{"formula": "near-interface Si dangling bond backed by three Si, HfO2 on Si(001)", "case": "0.6 Å into the Si from interface 1, the upper (001) face of Si against HfO2, total charge +1, reaction: Si-H → bare Si + H in a nearby bond", "xc": "HSE06 + transition-state theory with a kT/h prefactor", "remark": "one path at one site in one model; this method missed its lab check", "log10(k_rev/s⁻¹) with zero-point energy correction at 125 °C": 1.3, "log10(k_rev/s⁻¹) with zero-point energy correction at 400 °C": 6.3}
{"formula": "non-crystalline Ga-Zn oxide of metal composition Ga:Zn = 1:2", "case": "O atom (bonded to 4 Zn; 3.28 Å from the defect) at an O vacancy holding one H (charge -1; as H on metal; the missing O was bonded to 1 Ga and 2 Zn; nearest metals Zn at 1.5 Å, Ga at 1.6 Å, Zn at 1.9 Å, Ga at 3.2 Å and Zn at 3.2 Å)", "xc": "HSE06 on r2SCAN geometries", "remark": "such values missed their lab check; a learned potential made the glass; metals trap two of the electrons, and in HSE06 such forms are almost never as stable as charge +1", "¹⁷O quadrupole coupling constant (C_Q) [MHz]": 1.04}
{"formula": "initially bare Cu2O(111), after adsorbing 14.5 HCl per nm²", "case": "1.24 nm² cell", "xc": "HSE06//r2SCAN+rVV10", "remark": "a rebuilt layer, which a real surface needn't reach", "vacuum potential energy step change from the unmodified surface, relative to the deep-slab potential [eV]": 0.74}
{"formula": "R3m InGaZnO4 with 2.78% of the O atoms replaced by S (1.4×10²¹ cm⁻³)", "case": "Ga/Zn layer-ordered crystal, charge-neutral dopants repeated periodically, Ga_1Zn_3-coordinated Cs site, cell at the pristine-host r2SCAN lattice, spin-orbit omitted", "xc": "LAK on r2SCAN geometries", "remark": "not checked against measurements; another form is close in energy, and other methods may prefer it", "shift of the valence band maximum on doping, referenced to the host atomic cores [eV]": 0.228, "valence-band-edge spectral weight after doping [%]": 60, "atom-projected weight of S at the valence band edge EV [%]": 21, "doping-induced conduction band edge shift (aligned at the host cores) [eV]": 0.099, "spectral weight retained by the conduction band edge [%]": 97, "S-projected weight of the conduction-band edge [%]": 1.1}